DFT results

Q: What does r2SCAN meta-GGA give for the point defect H(i) in LaTaO4 in #15?
A: The E_b of one added H atom is -1.88 eV, the volume occupied by a single inserted H atom is 2.4 Å3 and the difference in total cell magnetic moment (with minus without one interstitial H atom) is 1 μB.

Task: estimate the r2SCAN meta-GGA result for interstitial H in MgCdTe2 in I-42d.
Answer: E_b of one added H atom -1.90 eV, volume occupied by a single inserted H atom 1.4 Å3 and difference in total cell magnetic moment (with minus without one interstitial H atom) 1 μB

Task: estimate the r2SCAN meta-GGA result for the point defect H(i) in CrMnFeAl3Si3 in #12 (remark: may include the filling of a band).
Answer: E_b of one added H atom -0.82 eV

Task: estimate the r2SCAN meta-GGA result for the point defect H(i) in Nb2MoB6 in #191.
Answer: E_b of one added H atom -2.30 eV, volume occupied by a single inserted H atom 3.0 Å3 and difference in total cell magnetic moment (with minus without one interstitial H atom) 0.12 μB

Task: estimate the r2SCAN meta-GGA result for the point defect H(i) in Be2GaSi2N5 in #4.
Answer: E_b of one added H atom -3.28 eV, volume occupied by a single inserted H atom 2.4 Å3 and difference in total cell magnetic moment (with minus without one interstitial H atom) 1 μB

Q: What does r2SCAN meta-GGA give for the point defect H(i) in potarite (PdHg)?
A: The E_b of one added H atom is -0.57 eV, the volume occupied by a single inserted H atom is 4.7 Å3 and the difference in total cell magnetic moment (with minus without one interstitial H atom) is 0.00 μB.

Task: estimate the r2SCAN meta-GGA result for the point defect H(i) in MnP-type NiGe.
Answer: E_b of one added H atom -0.96 eV, volume occupied by a single inserted H atom 3.3 Å3 and difference in total cell magnetic moment (with minus without one interstitial H atom) 0.00 μB

Task: estimate the r²SCAN+rVV10 result for interstitial H in Sr3CaBi12 in Im-3m.
Answer: E_b of one added H atom -0.83 eV, volume occupied by a single inserted H atom 7.8 Å3 and difference in total cell magnetic moment (with minus without one interstitial H atom) 0.00 μB

Task: estimate the r2SCAN meta-GGA result for the point defect H(i) in Ni2RhSi6 in #139.
Answer: E_b of one added H atom -1.38 eV, volume occupied by a single inserted H atom 3.3 Å3 and difference in total cell magnetic moment (with minus without one interstitial H atom) 0.00 μB

Task: estimate the r2SCAN meta-GGA result for the point defect H(i) in Ni2Rh3Pt3 in #229.
Answer: E_b of one added H atom -0.14 eV, volume occupied by a single inserted H atom 3.0 Å3, difference in total cell magnetic moment (with minus without one interstitial H atom) -0.37 μB and loss of net moment upon insertion of a single hydrogen atom 0.37 μB

Task: estimate the r2SCAN meta-GGA result for the point defect H(i) in VAlB4 in #191 (remark: in a cell of 24 atoms).
Answer: E_b of one added H atom -1.78 eV and volume occupied by a single inserted H atom 2.9 Å3

Q: What does r2SCAN meta-GGA give for the point defect H(i) in GdAlO3 perovskite (remark: may include the filling of a band)?
A: The E_b of one added H atom is -3.62 eV.

Q: What does r2SCAN meta-GGA give for the point defect H(i) in YCo2P2 in #139 (remark: in a cell of 40 atoms)?
A: The E_b of one added H atom is -0.97 eV and the volume occupied by a single inserted H atom is 3.4 Å3.

Q: What does r2SCAN meta-GGA give for the point defect H(i) in TaNiB2 in #141?
A: The E_b of one added H atom is -1.14 eV, the volume occupied by a single inserted H atom is 2.4 Å3 and the difference in total cell magnetic moment (with minus without one interstitial H atom) is 0.08 μB.

Task: estimate the r2SCAN meta-GGA result for interstitial H in La2YPt2 in R-3.
Answer: E_b of one added H atom 0.97 eV, volume occupied by a single inserted H atom -2.4 Å3 and difference in total cell magnetic moment (with minus without one interstitial H atom) 0.00 μB

Task: estimate the r2SCAN meta-GGA result for the point defect H(i) in ZrAu3 in #59.
Answer: E_b of one added H atom -0.64 eV, volume occupied by a single inserted H atom 3.7 Å3 and difference in total cell magnetic moment (with minus without one interstitial H atom) 0.00 μB